HISS predicts that a C dangling bond (backed by three Si) with added OH near the interface of SiO2 on the polar faces of 4H-SiC (0.9 Å from the SiO2/4H-SiC(000-1) C-face interface (interface 2), on the 4H-SiC side) (remark: one site in one model; a lower structure may be missing; the same calculation in HSE06 missed its lab check) has a +1/0 CTL referenced to the 4H-SiC VBM of 0.02 eV.